DFT results

With DFT-r2SCAN, we obtain for tetragonal Mg4Pd5Cu (P4/mmm, #123) a plasma frequency of 5.58 eV, a Fermi-surface rms average of v_F of 7.87 ×10⁵ m/s, a ρ_0 × λ of 13.3 ×10⁻¹⁶ Ω m², a smallest intraband plasma frequency of 4.41 eV, a largest principal plasma frequency of 6.07 eV and a resistivity scaling figure of merit ρλ for the best axis of 10.9 ×10⁻¹⁶ Ω m².

With DFT-r2SCAN, we obtain for orthorhombic Ba2Pd4In5 (Fmmm, #69) a plasma frequency of 3.90 eV, a Fermi-surface rms average of v_F of 5.40 ×10⁵ m/s, a ρ_0 × λ of 18.7 ×10⁻¹⁶ Ω m², a smallest intraband plasma frequency of 3.49 eV, a largest principal plasma frequency of 4.26 eV and a resistivity scaling figure of merit ρλ for the best axis of 16.8 ×10⁻¹⁶ Ω m².

Calculations on tetragonal TiRhPtZn (I-4m2, #119) with DFT-r2SCAN yield a plasma frequency of 4.90 eV, a Fermi-surface rms average of v_F of 6.40 ×10⁵ m/s, a ρ_0 × λ of 13.4 ×10⁻¹⁶ Ω m², a smallest intraband plasma frequency of 2.53 eV, a largest principal plasma frequency of 7.70 eV and a resistivity scaling figure of merit ρλ for the best axis of 5.54 ×10⁻¹⁶ Ω m².

Calculations on orthorhombic VZn (Cmme, #67) with DFT-r2SCAN yield a plasma frequency of 4.73 eV, a Fermi-surface rms average of v_F of 4.87 ×10⁵ m/s, a ρ_0 × λ of 12.0 ×10⁻¹⁶ Ω m², a smallest intraband plasma frequency of 3.64 eV, a largest principal plasma frequency of 5.56 eV and a resistivity scaling figure of merit ρλ for the best axis of 8.52 ×10⁻¹⁶ Ω m².

With DFT-r2SCAN, we obtain for monoclinic La3Al2Sn4 (C2/m, #12) a plasma frequency of 2.89 eV, a Fermi-surface rms average of v_F of 4.23 ×10⁵ m/s, a ρ_0 × λ of 26.4 ×10⁻¹⁶ Ω m², a smallest intraband plasma frequency of 2.66 eV, a largest principal plasma frequency of 3.10 eV and a resistivity scaling figure of merit ρλ for the best axis of 23.3 ×10⁻¹⁶ Ω m².

With DFT-r2SCAN, we obtain for monoclinic CuNiTe4 (C2/m, #12) a plasma frequency of 4.73 eV, a Fermi-surface rms average of v_F of 6.85 ×10⁵ m/s, a ρ_0 × λ of 15.9 ×10⁻¹⁶ Ω m², a smallest intraband plasma frequency of 3.69 eV, a largest principal plasma frequency of 5.31 eV and a resistivity scaling figure of merit ρλ for the best axis of 12.8 ×10⁻¹⁶ Ω m².

Calculations on Cu2Ge (P-62m) with DFT-r2SCAN yield a plasma frequency of 5.90 eV, a Fermi-surface rms average of v_F of 8.03 ×10⁵ m/s, a ρ_0 × λ of 12.1 ×10⁻¹⁶ Ω m², a smallest intraband plasma frequency of 5.62 eV, a largest principal plasma frequency of 6.44 eV and a resistivity scaling figure of merit ρλ for the best axis of 10.3 ×10⁻¹⁶ Ω m².

Calculations on monoclinic PdTi2Se6 (C2/m, #12) with r²SCAN+rVV10 yield a plasma frequency of 2.27 eV, a Fermi-surface rms average of v_F of 4.12 ×10⁵ m/s, a ρ_0 × λ of 44.3 ×10⁻¹⁶ Ω m², a smallest intraband plasma frequency of 0.73 eV, a largest principal plasma frequency of 3.76 eV and a resistivity scaling figure of merit ρλ for the best axis of 17.2 ×10⁻¹⁶ Ω m².

Calculations on monoclinic Eu2FeVO6 (P21/c, #14) with r²SCAN+U yield a plasma frequency of 0.44 eV, a Fermi-surface rms average of v_F of 0.27 ×10⁵ m/s, a ρ_0 × λ of 79.0 ×10⁻¹⁶ Ω m², a smallest intraband plasma frequency of 0.37 eV, a largest principal plasma frequency of 0.48 eV and a resistivity scaling figure of merit ρλ for the best axis of 65.8 ×10⁻¹⁶ Ω m².

With DFT-r2SCAN, we obtain for monoclinic Rh2GaAl8 (C2/m, #12) a plasma frequency of 4.49 eV, a Fermi-surface rms average of v_F of 7.12 ×10⁵ m/s, a ρ_0 × λ of 18.8 ×10⁻¹⁶ Ω m², a smallest intraband plasma frequency of 3.92 eV, a largest principal plasma frequency of 5.01 eV and a resistivity scaling figure of merit ρλ for the best axis of 14.3 ×10⁻¹⁶ Ω m².

With DFT-r2SCAN, we obtain for rhombohedral ZrTa2Ir2Ga2 (R-3m, #166) a plasma frequency of 1.55 eV, a Fermi-surface rms average of v_F of 3.04 ×10⁵ m/s, a ρ_0 × λ of 68.2 ×10⁻¹⁶ Ω m², a smallest intraband plasma frequency of 1.05 eV, a largest principal plasma frequency of 1.75 eV and a resistivity scaling figure of merit ρλ for the best axis of 56.2 ×10⁻¹⁶ Ω m².

Calculations on monoclinic Ag3Zn6Ga2 (C2/m, #12) with DFT-r2SCAN yield a plasma frequency of 6.54 eV, a Fermi-surface rms average of v_F of 9.97 ×10⁵ m/s, a ρ_0 × λ of 12.3 ×10⁻¹⁶ Ω m², a smallest intraband plasma frequency of 5.99 eV, a largest principal plasma frequency of 7.03 eV and a resistivity scaling figure of merit ρλ for the best axis of 10.4 ×10⁻¹⁶ Ω m².

Calculations on orthorhombic HoCoGe2 (Cmcm, #63) with DFT-r2SCAN yield a plasma frequency of 4.70 eV, a Fermi-surface rms average of v_F of 6.00 ×10⁵ m/s, a ρ_0 × λ of 13.7 ×10⁻¹⁶ Ω m², a smallest intraband plasma frequency of 2.65 eV, a largest principal plasma frequency of 5.83 eV and a resistivity scaling figure of merit ρλ for the best axis of 9.22 ×10⁻¹⁶ Ω m².

With DFT-r2SCAN, we obtain for LaAg6Si2 (P4/mmm) a plasma frequency of 4.80 eV, a Fermi-surface rms average of v_F of 6.90 ×10⁵ m/s, a ρ_0 × λ of 15.5 ×10⁻¹⁶ Ω m², a smallest intraband plasma frequency of 4.54 eV, a largest principal plasma frequency of 5.28 eV and a resistivity scaling figure of merit ρλ for the best axis of 13.2 ×10⁻¹⁶ Ω m².

Calculations on Y3Cu3Al8 (Immm) with DFT-r2SCAN yield a plasma frequency of 3.34 eV, a Fermi-surface rms average of v_F of 4.56 ×10⁵ m/s, a ρ_0 × λ of 21.7 ×10⁻¹⁶ Ω m², a smallest intraband plasma frequency of 2.62 eV, a largest principal plasma frequency of 3.84 eV and a resistivity scaling figure of merit ρλ for the best axis of 16.3 ×10⁻¹⁶ Ω m².

With DFT-r2SCAN, we obtain for CaAu2ZnAl (I-4m2) a plasma frequency of 6.31 eV, a Fermi-surface rms average of v_F of 8.28 ×10⁵ m/s, a ρ_0 × λ of 10.7 ×10⁻¹⁶ Ω m², a smallest intraband plasma frequency of 5.39 eV, a largest principal plasma frequency of 6.72 eV and a resistivity scaling figure of merit ρλ for the best axis of 9.24 ×10⁻¹⁶ Ω m².

With DFT-r2SCAN, we obtain for monoclinic Ti4GeSi3 (P21/m, #11) a plasma frequency of 2.25 eV, a Fermi-surface rms average of v_F of 3.54 ×10⁵ m/s, a ρ_0 × λ of 35.8 ×10⁻¹⁶ Ω m², a smallest intraband plasma frequency of 2.20 eV, a largest principal plasma frequency of 2.28 eV and a resistivity scaling figure of merit ρλ for the best axis of 34.0 ×10⁻¹⁶ Ω m².

Calculations on Ca2AlRhO6 (C2/m) with DFT-r2SCAN yield a plasma frequency of 1.99 eV, a Fermi-surface rms average of v_F of 2.21 ×10⁵ m/s, a ρ_0 × λ of 29.6 ×10⁻¹⁶ Ω m², a smallest intraband plasma frequency of 1.78 eV, a largest principal plasma frequency of 2.16 eV and a resistivity scaling figure of merit ρλ for the best axis of 26.5 ×10⁻¹⁶ Ω m².

Calculations on monoclinic Pu2MnSi2 (C2/m, #12) with DFT-r2SCAN yield a plasma frequency of 1.76 eV, a Fermi-surface rms average of v_F of 1.79 ×10⁵ m/s, a ρ_0 × λ of 38.5 ×10⁻¹⁶ Ω m², a smallest intraband plasma frequency of 1.32 eV, a largest principal plasma frequency of 2.03 eV and a resistivity scaling figure of merit ρλ for the best axis of 27.9 ×10⁻¹⁶ Ω m².

Calculations on orthorhombic CaNiAl4 (Pmma, #51) with DFT-r2SCAN yield a plasma frequency of 3.33 eV, a Fermi-surface rms average of v_F of 5.85 ×10⁵ m/s, a ρ_0 × λ of 29.2 ×10⁻¹⁶ Ω m², a smallest intraband plasma frequency of 3.13 eV, a largest principal plasma frequency of 3.59 eV and a resistivity scaling figure of merit ρλ for the best axis of 27.8 ×10⁻¹⁶ Ω m².

Calculations on YbCu2Ge2 (I4/mmm) with DFT-r2SCAN yield a plasma frequency of 4.79 eV, a Fermi-surface rms average of v_F of 5.58 ×10⁵ m/s, a ρ_0 × λ of 12.3 ×10⁻¹⁶ Ω m², a smallest intraband plasma frequency of 4.44 eV, a largest principal plasma frequency of 5.42 eV and a resistivity scaling figure of merit ρλ for the best axis of 9.36 ×10⁻¹⁶ Ω m².

Calculations on trigonal Pr4Mn2As5 (P-3m1, #164) with DFT-r2SCAN yield a plasma frequency of 2.09 eV, a Fermi-surface rms average of v_F of 3.99 ×10⁵ m/s, a ρ_0 × λ of 46.0 ×10⁻¹⁶ Ω m², a smallest intraband plasma frequency of 1.25 eV, a largest principal plasma frequency of 2.40 eV and a resistivity scaling figure of merit ρλ for the best axis of 35.6 ×10⁻¹⁶ Ω m².

Calculations on monoclinic Tl2Mn2InSe6 (C2/m, #12) with r²SCAN+rVV10 yield a plasma frequency of 2.04 eV, a Fermi-surface rms average of v_F of 3.47 ×10⁵ m/s, a ρ_0 × λ of 45.2 ×10⁻¹⁶ Ω m², a smallest intraband plasma frequency of 1.26 eV, a largest principal plasma frequency of 2.85 eV and a resistivity scaling figure of merit ρλ for the best axis of 26.3 ×10⁻¹⁶ Ω m².

Calculations on orthorhombic Li4Gd3Si4 (Immm, #71) with DFT-r2SCAN yield a plasma frequency of 2.38 eV, a Fermi-surface rms average of v_F of 4.55 ×10⁵ m/s, a ρ_0 × λ of 41.1 ×10⁻¹⁶ Ω m², a smallest intraband plasma frequency of 1.61 eV, a largest principal plasma frequency of 3.25 eV and a resistivity scaling figure of merit ρλ for the best axis of 22.1 ×10⁻¹⁶ Ω m².

With DFT-r2SCAN, we obtain for orthorhombic NbNiP2 (Pnma, #62) a plasma frequency of 2.74 eV, a Fermi-surface rms average of v_F of 3.65 ×10⁵ m/s, a ρ_0 × λ of 26.2 ×10⁻¹⁶ Ω m², a smallest intraband plasma frequency of 2.42 eV, a largest principal plasma frequency of 3.03 eV and a resistivity scaling figure of merit ρλ for the best axis of 22.6 ×10⁻¹⁶ Ω m².

Calculations on orthorhombic YNiGaAl3 (Cmcm, #63) with DFT-r2SCAN yield a plasma frequency of 4.32 eV, a Fermi-surface rms average of v_F of 6.01 ×10⁵ m/s, a ρ_0 × λ of 17.2 ×10⁻¹⁶ Ω m², a smallest intraband plasma frequency of 2.92 eV, a largest principal plasma frequency of 5.17 eV and a resistivity scaling figure of merit ρλ for the best axis of 12.5 ×10⁻¹⁶ Ω m².

Calculations on orthorhombic TiVSb (Pmmn, #59) with DFT-r2SCAN yield a plasma frequency of 1.49 eV, a Fermi-surface rms average of v_F of 1.92 ×10⁵ m/s, a ρ_0 × λ of 46.2 ×10⁻¹⁶ Ω m², a smallest intraband plasma frequency of 1.27 eV, a largest principal plasma frequency of 1.67 eV and a resistivity scaling figure of merit ρλ for the best axis of 35.8 ×10⁻¹⁶ Ω m².

With DFT-r2SCAN, we obtain for orthorhombic Sc3ZnAl3 (Imm2, #44) a plasma frequency of 3.64 eV, a Fermi-surface rms average of v_F of 3.97 ×10⁵ m/s, a ρ_0 × λ of 15.8 ×10⁻¹⁶ Ω m², a smallest intraband plasma frequency of 2.70 eV, a largest principal plasma frequency of 4.74 eV and a resistivity scaling figure of merit ρλ for the best axis of 10.2 ×10⁻¹⁶ Ω m².

Calculations on Pt3Ag (P4/mmm) with DFT-r2SCAN yield a plasma frequency of 5.65 eV, a Fermi-surface rms average of v_F of 4.54 ×10⁵ m/s, a ρ_0 × λ of 8.85 ×10⁻¹⁶ Ω m², a smallest intraband plasma frequency of 3.61 eV, a largest principal plasma frequency of 6.43 eV and a resistivity scaling figure of merit ρλ for the best axis of 6.73 ×10⁻¹⁶ Ω m².

With DFT-r2SCAN, we obtain for InAl (P21/m) a plasma frequency of 10.16 eV, a Fermi-surface rms average of v_F of 14.5 ×10⁵ m/s, a ρ_0 × λ of 7.25 ×10⁻¹⁶ Ω m², a smallest intraband plasma frequency of 9.73 eV, a largest principal plasma frequency of 10.91 eV and a resistivity scaling figure of merit ρλ for the best axis of 6.25 ×10⁻¹⁶ Ω m².

With DFT-r2SCAN, we obtain for ScIrAl2 (Cmcm) a plasma frequency of 4.41 eV, a Fermi-surface rms average of v_F of 4.79 ×10⁵ m/s, a ρ_0 × λ of 12.9 ×10⁻¹⁶ Ω m², a smallest intraband plasma frequency of 3.93 eV, a largest principal plasma frequency of 4.71 eV and a resistivity scaling figure of merit ρλ for the best axis of 11.8 ×10⁻¹⁶ Ω m².

Calculations on V2Mn12P7 (P-6) with DFT-r2SCAN yield a plasma frequency of 1.00 eV, a Fermi-surface rms average of v_F of 1.25 ×10⁵ m/s, a ρ_0 × λ of 68.5 ×10⁻¹⁶ Ω m², a smallest intraband plasma frequency of 0.83 eV, a largest principal plasma frequency of 1.26 eV and a resistivity scaling figure of merit ρλ for the best axis of 47.2 ×10⁻¹⁶ Ω m².